r2SCAN predicts that the (N_{P} + P_{In}) complex in ZB indium phosphide (charge 0, C3v symmetry, local vibrational mode: the 7th highest of 7 found about its light atoms, shared by the defect's P and N, in a phonon gap) (remark: its lab check passed, but had no case like this; further local modes may be missing) has a harmonic wavenumber of 205 cm-1 and a harmonic wavenumber (¹⁵N in place of ¹⁴N at the defect's N) of 204 cm-1.
LAK ΔSCF on r2SCAN geometries predicts that a W atom (bonded to 3 O at 2.07 to 2.29 Å and 6 W at 2.71 to 3.31 Å; bonded to the added O; in the electrode's outer plane) at interstitial O (1.3 Å outside the electrode's outer plane) in a stack of a-HfO2 between two W(110) contacts (6.2 extra O/nm²) (remark: atoms' shifts narrowly missed their lab check; one small model of the interface; the stack has a lower, rebuilt form; includes a wider rearrangement of the stack) has a core-level W 4f binding-energy shift (relative to the same atom without the defect) of 0.50 eV.
BEEF-vdW on rev-vdW-DF2 geometries gives an ordered monolayer of the thiol C12H23F3S (R-SH → RS* + ½ H2, R = 12,12,12-trifluorododecyl) on Ir(111) (clean surface) (3.93 molecules per nm², 1 per cell) (remark: this kind of calculation missed its lab check; such changes were mostly too negative) a change in work function on coating of -0.68 eV.
r2SCAN predicts that Nb on W's site next to P on Se's site in 2H-WSe2 (space group P63/mmc) (2H polytype, at the measured lattice, charge 0) (remark: such values missed their lab check, which had only other elements) has an initial-state Se 3d binding-energy shift from the perfect crystal (mean over 2 atoms 4.2 Å from the defect's centre) of -0.10 eV, an initial-state W 4f binding-energy shift from the perfect crystal (mean over 2 atoms 4.2 Å from the defect's centre) of -0.14 eV and an initial-state Se 3d binding-energy shift from the perfect crystal (one atom 4.8 Å from the defect's centre) of -0.15 eV.
RPBE on r2SCAN geometries predicts that Na_{i} diffusion in RhSi (rhodium silicide) (space group Pnma, no. 62) (axes b < a < c) (remark: not checked against measurements) has a migration barrier (along [010]) of 1.11 eV, a migration barrier (within the (100) plane) of 1.32 eV, a migration barrier (in all three dimensions) of 1.36 eV, a solution energy at the highest saddle (against bulk Na) of 5.50 eV, an energy of the true interstitial above the lowest form, where it takes a host atom's site of 0.19 eV and a migration barrier as a true interstitial, never resting on a host atom's site of 1.13 eV.
DD-RSH-CAM predicts that interstitial C in InAl3As4 (space group P-43m) (an ordered alloy) (remark: a charge may not be stable; a lower state may be missing; this method missed its lab check) has a lowest stable charge of -2 e.
HSE06 on r2SCAN geometries predicts that a Ga atom (bonded to 4 O; 3.56 Å from the defect) at an O vacancy (charge +2; the missing O was bonded to 3 In and 1 Ga; nearest metals In at 2.4 Å, In at 2.5 Å, In at 2.5 Å, Ga at 2.5 Å and Ga at 3.2 Å) in amorphous 1:4:1 indium-gallium-zinc oxide (remark: such values missed their lab check; a learned potential made the glass; includes a lasting rearrangement of the glass; the sign means little, as η is near 1) has a quadrupole coupling C_Q of ⁷¹Ga of -18.9 MHz.
HSE06 predicts that interstitial Mg in cubic La2O3 (space group Ia-3) (with the pure elements as reservoirs) (remark: a lower state may be missing; not checked against measurements) has a formation energy with Fermi level at valence band top (charge +2) of -6.12 eV.
RPBE gives diffusion of the pair of substitutional W and a vacancy on Ta sites along the (11-21) twin boundary in WC-type TaN (remark: not checked against measurements) a migration barrier (along [1-100]) of 2.45 eV and a migration barrier (along [11-2-6]) of 2.08 eV.
RPBE//r2SCAN+rVV10 predicts that the reaction O-AlMe2* + H2O2 → O-AlMe(OOH)* + CH4 (co-reactant's ligand exchange; following O-H* + AlMe3 → O-AlMe2* + CH4; the grafted Al is bonded to one O and one OH of the surface) on (101) surface of α-cristobalite SiO2 with 4.9 Q³ silanols per nm² (1.63 nm² cell) (remark: not checked against measurements; includes a rearrangement after desorption) has a desorption energy of the gaseous product of -0.47 eV.
r2SCAN ΔSCF predicts that a Zn atom (neighbours O at 1.94, 1.99, 2.01, 2.04 and 2.41 Å; nearest metal Ga at 2.77 Å; 3.93 Å from the defect) at interstitial H (charge +1; as a hydroxyl; nearest metals Ga at 2.5 Å, Ga at 2.6 Å, Ga at 2.6 Å, Ga at 2.7 Å and Ga at 3.3 Å) in non-crystalline Ga-Zn oxide of metal composition Ga:Zn = 5:1 (remark: not checked against measurements; a learned potential made the glass; includes a lasting rearrangement of the glass; without the cell's charged background, about 0.2 eV higher per unit of positive charge) has a core-level Zn 2p binding-energy shift (relative to its element's mean in the defect-free film) of -0.46 eV.
r2SCAN+rVV10 predicts that a wurtzite-phase Al0.67Sc0.33N(0001) layer between two tungsten (110) contacts held at the same potential (8 cation planes thick, ordered alloy with zigzag chains of the rarer cation, bcc W strained to fit the film, abrupt single-domain model, with 1/3 N removed for each outermost cation at its top interface, polarized toward the top interface, planes counted from the interface that the polarization points away from) (remark: not checked against measurements) has a density of states at the Fermi level in cation plane 7 of 0.024 per eV per cation and a density of states at the Fermi level in cation plane 8 of 0.090 per eV per cation.
PBEsol predicts that Al_Ag at the 1/2⟨110⟩ edge dislocation in Ag (silver) (space group Fm-3m, no. 225) (Burgers vector 1/2⟨110⟩, line along ⟨112⟩, glide plane (111), one defect per 9.9 Å of line) (remark: the same calculation in r2SCAN missed its lab check) has a binding energy to the dislocation (positive if they attract) of 0.11 eV.
dielectric-dependent r2SCAN hybrid on r2SCAN geometries predicts that Ga on Al's site at the Sb core of the 30° Shockley partial in AlSb (space group F-43m) (Burgers vector 1/6⟨112⟩, line along ⟨110⟩, glide plane (111), core structure: glide set, with its core atoms paired along the line, one defect per 17.5 Å of line) (remark: the same calculation in r2SCAN missed its lab check in Si) has a binding energy to the dislocation (positive if they attract, charge 0) of 0.03 eV.
HSE06 predicts that W on In's site next to a vacancy of Zn in InGaZnO4 (space group P2/m) (Ga and Zn ordered in rows, charge 0, spin 1/2, on the In site with 6 O at a mean 2.19 Å, about C1 symmetry, nucleus: W with 7 O at 1.87 to 2.60 Å, part of the defect and with the most spin) (remark: transition-metal guests' couplings missed their lab check; sensitive to the k-mesh; the orbital term is left out, and may be large; the isotropic part lacks core polarization; in a test radical the isotropic part was over 25% off the all-electron value) has an axial ¹⁸³W hyperfine coupling b (A∥ = a + 2b) of -33.6 MHz.
r2SCAN+rVV10 predicts that an N atom (in a molecule with no bond to the surface; bonded to 2 C; accepting an H bond from O) of intact adsorbed imidazole on dimerized Si(100) (2×1) fully covered by OH/H pairs, one per dimer, with the OH groups in line along one side of the row (coverage 0.85 per nm²) (remark: the surface is metastable, as it has a lower form) has a shortest bond length N-C of 1.32 Å, a longest bond length N-C of 1.38 Å, a hydrogen-bond length from H to its acceptor (accepted from O) of 1.68 Å and a height above the adsorbate-free surface's top heavy atom of 1.5 Å.
r2SCAN predicts that an In atom (with a share of the trapped electrons; neighbours O at 2.12 and 2.22 Å; nearest metal Ga at 3.09 Å; 2.48 Å from the defect) at an O vacancy holding one H (charge -1; as H on metal; the missing O was bonded to 2 In and 1 Ga; nearest metals Ga at 1.9 Å, In at 2.3 Å, In at 2.5 Å, In at 3.6 Å and Ga at 3.7 Å) in non-crystalline In-Ga oxide of metal composition In:Ga = 1:1 (remark: not checked against measurements; a learned potential made the glass; it may ionize in a larger cell; metals trap two of the electrons, and in HSE06 such forms are almost never as stable as charge +1; without the cell's charged background, about 0.2 eV higher per unit of positive charge; with the core hole its sign may differ) has an initial-state In 1s binding-energy shift (relative to its element's mean in the defect-free film) of -0.15 eV and an initial-state In 1s binding-energy shift (relative to the same atom without the defect) of -0.43 eV.
RPBE predicts that Mg diffusion in bulk fcc Al (remark: the same calculation in r2SCAN missed its lab check) has an activation energy including any defect formation of 1.18 eV.
HSE06 predicts that the (Sr_{Hf} + Ti_{Hf}) complex in HfZrO4 (HZO) (space group Pc, no. 7) (polar orthorhombic phase, Hf and Zr in alternate (001) planes, charge -1, spin 1/2, about C1 symmetry, nucleus: Zr with 7 O at 2.02 to 2.30 Å, 3.97 Å from the atom with the most spin) (remark: this charge is never the stable one) has a quadrupole coupling eQVzz/h of ⁹¹Zr of 22.5 MHz, a field-gradient asymmetry η of 0.49, a net spin on the atom (in its Voronoi cell) of 0.009 electrons, a net s spin on the atom (in its PAW sphere) of 0.003 electrons, a net p spin on the atom (in its PAW sphere) of 0.003 electrons and a net d spin on the atom (in its PAW sphere) of 0.003 electrons.
TASK predicts that an O vacancy in the interfacial region between Al2O3 and the In-terminated InP(001) substrate (4.6 Å into the amorphous Al2O3 from interface 1, the upper cation-terminated (001) face of InP against Al2O3, at a site bonded to 3 Al) (remark: one site in one model; shallow levels aren't counted; a charge may be bound only by the small cell; a lower structure may be missing) has a stable charge across the gap of InP of 2 e.
rev-vdW-DF2 gives the splitting of surface-bound MoO2Br2 into adsorbed MoO2Br and one bromine adatom on the silicon-terminated (112) face of tetragonal MoSi2 precovered with 7.3 hydrogen atoms per square nanometer (1.24 nm² cell) (remark: the saddle has no imaginary mode on a rigid slab; the surface itself rearranges; the layer rearranges into a higher form than its reference, and a lower one may exist) a Mo-Br distance in the transition state (breaking bond) of 3.90 Å, a net Bader charge on the adsorbate in the transition state of -3.15 e and a zero-point correction to the forward barrier of -0.01 eV.
LAK + Boltzmann transport with a constant mean free path predicts that TaS3 (space group C2/m) (r2SCAN structure, axes b < c < a) (remark: the same calculation in r2SCAN missed its lab check; without dispersion, so weakly bound layers or chains may lie too far apart; the mean Hall coefficient's sign depends on the scattering that is assumed; may not be converged; so anisotropic that a polycrystal's value can lie far from the mean; numerically unsure, as it hardly conducts in one direction) has an apparent carrier density from the size of the mean Hall coefficient at 295 K of 0.404 ×10²² cm⁻³.
TASK predicts that interstitial Zn near the a-SiO2/a-InGaZnO4 interface (model 2) (6.6 Å into the amorphous InGaZnO4 from interface 2, bonded to 4 O at charge +2) (remark: one site in one model; shallow levels aren't counted; includes a wider rearrangement of the stack; the defect moves or rebonds away from this site) has a stable charge across the gap of amorphous InGaZnO4 of 2 e.
r2SCAN predicts that La segregant at the Al-terminated Mo(110)/α-Al2O3(0001) coincidence interface (one solute atom per 0.77 nm², matched at 11:4 surface cells, rotated by 7.1°, Al2O3 strained by 2.4% and -3.9%) (remark: not checked against measurements; an idealized interface, with no sites tried inside the Al2O3; the cell's two interfaces act on each other across the thin layer; a lower, rearranged form isn't counted) has a free-surface segregation energy from a substitutional site in bulk Mo (negative if bound) (solute on the Mo fracture surface) of -5.60 eV.
rev-vdW-DF2//r2SCAN+rVV10 gives InMe3 adsorbed on diamond(111), with one H on each top C atom (coverage 1.14 per nm², intact) (remark: not checked against measurements) an adsorption energy (negative if bound) of -0.43 eV.
DD-PBE0 on HSE06 geometries gives a Mn_{Hf} center in zircon-type hafnium silicate (charge 0, spin 3/2, about C2v symmetry, nucleus: Mn with 6 O at 1.91 to 2.11 Å, part of the defect and with the most spin) (remark: not checked against measurements) a quadrupole coupling eQVzz/h of ⁵⁵Mn of -32.3 MHz.
LAK with a full core hole on r2SCAN geometries gives an O atom (neighbours Zn at 1.92 Å (which has 4 O), In at 2.03 Å (5 O), In at 2.07 Å (6 O)) in amorphous 5:1:3 indium-gallium-zinc oxide (defect-free, quenched sample 6, rearranged to a lower form, 1 eV broadening, energy scale calibrated to ZnO's measured peak) (remark: such values missed their lab check; a learned potential made the glass) an onset of the O K-edge absorption (where the cross-section reaches 0.25 Mb) of 531.27 eV, a centroid of the O K-edge absorption (over 528 to 548 eV) of 538.64 eV, a peak energy of the O K-edge absorption (1st of 4 peaks) of 533.5 eV, a peak energy of the O K-edge absorption (2nd of 4 peaks) of 538.9 eV, a peak energy of the O K-edge absorption (3rd of 4 peaks) of 541.6 eV and a peak energy of the O K-edge absorption (4th of 4 peaks) of 545.2 eV.
PBEsol ΔSCF on r2SCAN geometries gives Mg on Si's site next to Si on N's site in β-Si3N4 (space group P63/m) (charge +1, on the N site with 3 Si at 1.73 Å, atom: Si with 3 N at 1.88 to 2.02 Å, part of the defect) (remark: such values missed their lab check; the frozen core may make Si's shifts 10 to 20% too large) a core-level Si 2p binding-energy shift (relative to the perfect crystal) of -0.49 eV.
HSE06 on r2SCAN geometries gives a Zn atom (bonded to 4 O; 3.74 Å from the defect) at an O vacancy (charge 0; the missing O was bonded to 1 Ga and 3 Zn; nearest metals Zn at 1.5 Å, Zn at 1.6 Å, Zn at 1.6 Å, Ga at 2.6 Å and Zn at 3.2 Å) in non-crystalline Ga-Zn oxide of metal composition Ga:Zn = 1:5 (remark: such values missed their lab check; a learned potential made the glass) a quadrupole coupling C_Q of ⁶⁷Zn of -31.2 MHz.
r2SCAN predicts that a Fe_{Hf} center in monoclinic hafnium oxide (remark: this charge state isn't settled) has a Bader charge of the Fe atom (defect charge +3) of 1.91 e, a Bader charge of the Fe atom (defect charge +1) of 1.97 e, a Bader charge of the Fe atom (defect charge 0) of 1.93 e, a Bader charge of the Fe atom (defect charge -1) of 1.87 e, a Bader charge of the Fe atom (defect charge -2) of 1.47 e and a Bader charge of the Fe atom (defect charge -3) of 1.12 e.
HSE06-D3(BJ)//r2SCAN+rVV10 gives the etch step CHF3(g) → CF2 (near the surface, with no covalent bond to it) + F (on 2 Ga) + H (on 1 O) (CHF3 breaking its C-F bond) on bare β-Ga2O3(010) (1.37 nm² cell) (remark: not checked against measurements; other bonds change too; the surface is metastable, as it has a lower form) an activation barrier (from the adsorbed state) of 0.91 eV, a transition-state energy (relative to the separated reactants) of 0.36 eV and a reverse barrier of 0.38 eV.
RPBE gives Ag substituting for Al at the Σ3 (111)[1-10] symmetric tilt grain boundary in CsCl-type IrAl (one solute atom per 0.62 nm²) (remark: not checked against measurements; the fracture surfaces are metastable) a Rice-Wang change in the work of separation per solute atom (negative if embrittling) (solute at its most stable site on either fracture surface) of -0.20 eV.